DFT results

bare Cu(100), ordered monolayer of the phosphonic acid C12H24F3O3P (R-PO(OH)2 → RPO3H* + ½ H2, R = 12,12,12-trifluorododecyl), 4.51 molecules per nm², 2 per cell by rev-vdW-DF2 (remark: this kind of calculation missed its lab check) => monolayer thickness (from the uncoated surface's top atom to the molecules', not counting H) 16.2 Å
bare TiN(100), ordered monolayer of the alcohol C10H5F17O (R-OH → RO* + ½ H2, R = 1H,1H,2H,2H-perfluorodecyl), 3.2 molecules per nm², 2 per cell by rev-vdW-DF2 (remark: this kind of calculation missed its lab check) => monolayer thickness (from the uncoated surface's top atom to the molecules', not counting H) 13.2 Å
pristine Pt(111), ordered monolayer of the amine C12H27N (R-NH2 → RNH2*, R = dodecyl), 5 molecules/nm², 1 per cell by rev-vdW-DF2 (remark: this kind of calculation missed its lab check) => monolayer thickness (from the uncoated surface's top atom to the molecules', not counting H) 15.2 Å
Si(111), with one OH on each top Si atom, ordered monolayer of the aminosilane C22H49NSi (O-H* + R-SiMe2(NMe2) → O-SiMe2R* + HNMe2, R = octadecyl), 2.61 molecules/nm², 1 per cell by rev-vdW-DF2 (remark: this kind of calculation missed its lab check) => monolayer thickness (from the uncoated surface's top atom to the molecules', not counting H) 13.4 Å
pristine Ta(110), ordered monolayer of the thiol C6H5F9S (R-SH → RS* + ½ H2, R = 1H,1H,2H,2H-perfluorohexyl), 2.61 molecules/nm², 1 per cell by rev-vdW-DF2 (remark: this kind of calculation missed its lab check) => monolayer thickness (from the uncoated surface's top atom to the molecules', not counting H) 8.1 Å
pristine (110) surface of rutile SnO₂, ordered monolayer of the carboxylic acid C3H6O2 (R-COOH → RCOO* + H*, R = ethyl, H* on a surface anion), 4.66 molecules/nm², 2 per cell by rev-vdW-DF2 (remark: this kind of calculation missed its lab check; sensitive to the slab's thickness; not every molecule is bonded to the surface; protons moved, so the layer isn't quite the equation's product) => monolayer thickness (from the uncoated surface's top atom to the molecules', not counting H) 4.2 Å
bare CoSi2(111), ending in a Si-Co-Si trilayer, ordered monolayer of the phosphonic acid C18H39O3P (R-PO(OH)2 → RPO3H* + ½ H2, R = octadecyl), 4.1 molecules/nm², 2 per cell by rev-vdW-DF2 (remark: this kind of calculation missed its lab check; a proton has passed between the heads, so the equation gives their average form; includes a rearrangement of the surface) => monolayer thickness (from the uncoated surface's top atom to the molecules', not counting H) 19.3 Å
pristine Nb(110), ordered monolayer of the thiol C12H26S (R-SH → RS* + ½ H2, R = dodecyl), 5.21 molecules/nm², 2 per cell by rev-vdW-DF2 (remark: this kind of calculation missed its lab check) => monolayer thickness (from the uncoated surface's top atom to the molecules', not counting H) 16.1 Å
bare (100) surface of ZrN, ordered monolayer of the amine C12H27N (R-NH2 → RNH2*, R = dodecyl), 3.18 molecules/nm², 1 per cell by rev-vdW-DF2 (remark: this kind of calculation missed its lab check) => monolayer thickness (from the uncoated surface's top atom to the molecules', not counting H) 10.5 Å
bare MgO(100), ordered monolayer of the phosphonic acid C4H11O3P (R-PO(OH)2 → RPO3H* + H*, R = butyl, H* on a surface anion), 4.55 molecules per nm², 2 per cell by rev-vdW-DF2 (remark: this kind of calculation missed its lab check; protons moved, so the layer isn't quite the equation's product; the molecules pull a cation off the surface, and may etch it) => monolayer thickness (from the uncoated surface's top atom to the molecules', not counting H) 7.4 Å
bare (110) surface of RuAl, ordered monolayer of the alcohol C12H26O (R-OH → RO* + ½ H2, R = dodecyl), 5.32 molecules/nm², 2 per cell by rev-vdW-DF2 (remark: this kind of calculation missed its lab check; r2SCAN+rVV10's magnetism here may be an artefact) => monolayer thickness (from the uncoated surface's top atom to the molecules', not counting H) 15.3 Å
bare tetragonal SrTiO3(001), TiO2-ended, ordered monolayer of the thiol C10H5F17S (R-SH → RS* + H*, R = 1H,1H,2H,2H-perfluorodecyl, H* on a surface anion), 3.3 molecules/nm², 1 per cell by rev-vdW-DF2 (remark: this kind of calculation missed its lab check) => monolayer thickness (from the uncoated surface's top atom to the molecules', not counting H) 13.2 Å
pristine Rh(111), ordered monolayer of the thiol C6H6S (R-SH → RS* + ½ H2, R = phenyl), 3.22 molecules/nm², 1 per cell by rev-vdW-DF2 (remark: this kind of calculation missed its lab check) => monolayer thickness (from the uncoated surface's top atom to the molecules', not counting H) 4.0 Å
pristine (1̄11) facet of monoclinic-phase ZrO₂, ordered monolayer of the phosphonic acid C7H9O3P (R-PO(OH)2 → RPO3H* + H*, R = benzyl, H* on a surface anion), 4.51 molecules/nm², 2 per cell by rev-vdW-DF2 (remark: this kind of calculation missed its lab check; a proton has passed between the heads, so the equation gives their average form) => monolayer thickness (from the uncoated surface's top atom to the molecules', not counting H) 7.4 Å
bare Ir(111), ordered monolayer of the sulfonic acid C6H6O3S (R-SO3H → RSO3* + ½ H2, R = phenyl), 3.93 molecules per nm², 2 per cell by rev-vdW-DF2 (remark: this kind of calculation missed its lab check) => monolayer thickness (from the uncoated surface's top atom to the molecules', not counting H) 7.2 Å
bare (101̄0) surface of AlN, ordered monolayer of the amine C8H19N (R-NH2 → RNH2*, R = octyl), 3.24 molecules/nm², 1 per cell by rev-vdW-DF2 (remark: this kind of calculation missed its lab check; protons moved, so the layer isn't quite the equation's product) => monolayer thickness (from the uncoated surface's top atom to the molecules', not counting H) 7.7 Å
clean β-Mo₂N (001) surface, ordered monolayer of the carboxylic acid C13H26O2 (R-COOH → RCOO* + ½ H2, R = dodecyl), 3.69 molecules/nm², 2 per cell by rev-vdW-DF2 (remark: this kind of calculation missed its lab check; r2SCAN+rVV10's magnetism here may be an artefact) => monolayer thickness (from the uncoated surface's top atom to the molecules', not counting H) 12.9 Å
clean β-Ga₂O₃ (010) surface, ordered monolayer of the phosphonic acid C6H7O3P (R-PO(OH)2 → RPO3H* + H*, R = phenyl, H* on a surface anion), 2.91 molecules/nm², 2 per cell by rev-vdW-DF2 (remark: this kind of calculation missed its lab check; protons moved, so the layer isn't quite the equation's product; includes a rearrangement of the surface) => monolayer thickness (from the uncoated surface's top atom to the molecules', not counting H) 5.8 Å
bare rutile TiO2(110), ordered monolayer of the amine C12H27N (R-NH2 → RNH2*, R = dodecyl), 2.61 molecules per nm², 1 per cell by rev-vdW-DF2 (remark: this kind of calculation missed its lab check; sensitive to the slab's thickness) => monolayer thickness (from the uncoated surface's top atom to the molecules', not counting H) 7.8 Å
pristine (001) facet of monoclinic-phase HfO₂, ordered monolayer of the carboxylic acid C7H5F9O2 (R-COOH → RCOO* + H*, R = 1H,1H,2H,2H-perfluorohexyl, H* on a surface anion), 3.79 molecules/nm², 1 per cell by rev-vdW-DF2 (remark: this kind of calculation missed its lab check; includes a rearrangement of the surface) => monolayer thickness (from the uncoated surface's top atom to the molecules', not counting H) 9.3 Å
bare (110) surface of NiAl, ordered monolayer of the amine C8H19N (R-NH2 → RNH2*, R = octyl), 3.46 molecules/nm², 2 per cell by rev-vdW-DF2 (remark: this kind of calculation missed its lab check) => monolayer thickness (from the uncoated surface's top atom to the molecules', not counting H) 8.1 Å
bare rutile GeO2(110), ordered monolayer of the thiol C8H18S (R-SH → RS* + H*, R = octyl, H* on a surface anion), 3.74 molecules per nm², 2 per cell by rev-vdW-DF2 (remark: this kind of calculation missed its lab check; sensitive to the slab's thickness) => monolayer thickness (from the uncoated surface's top atom to the molecules', not counting H) 7.7 Å
bare Co(0001), ordered monolayer of the carboxylic acid C13H23F3O2 (R-COOH → RCOO* + ½ H2, R = 12,12,12-trifluorododecyl), 4.76 molecules per nm², 1 per cell by rev-vdW-DF2 (remark: this kind of calculation missed its lab check) => monolayer thickness (from the uncoated surface's top atom to the molecules', not counting H) 16.7 Å